Simulation summary

We ran transition-state theory on optB88-vdW//r2SCAN+rVV10 on the reaction Et2S2 → C2H5S* + C2H5S* (Et2S2 = diethyl disulfide) on Cu (111), bare (at a gas pressure of 10 Pa, in a 0.88 nm² simulation cell) (remark: r2SCAN+rVV10 missed its lab check on sticking probabilities; crowded by its periodic images) and found that its log10 of the net rate per site in s⁻¹ at 150 °C, ignoring competing reactions is 4.4, its log10 of the net rate per site in s⁻¹ at 250 °C, ignoring competing reactions is 4.3, its log10 of the net rate per site in s⁻¹ at 350 °C, ignoring competing reactions is 4.3 and its log10 of the net rate per site in s⁻¹ at 450 °C, ignoring competing reactions is 3.3.
We ran transition-state theory on ωB97M-V//r2SCAN+rVV10 on the reaction O-H* + AlMe2(OiPr) → O-AlMe(OiPr)* + CH4 (AlMe2(OiPr) = isopropoxodimethylaluminium) at a full inhibitor layer of aniline (bound by aniline + OH* → C6H6N* + H2O; 4.5 per nm²) on amorphous Al2O3 with 7.2 OH per nm² (1.11 nm² cell, gas at 10 Pa) (remark: not checked against measurements; one patch of a glass that a learned potential made; the slab has a lower form; with estimated vibrations) and found that its log10 of the net rate per site in s⁻¹ at 150 °C, ignoring competing reactions is -11.7, its log10 of the net rate per site in s⁻¹ at 250 °C, ignoring competing reactions is -10.4 and its log10 of the net rate per site in s⁻¹ at 350 °C, ignoring competing reactions is -9.6.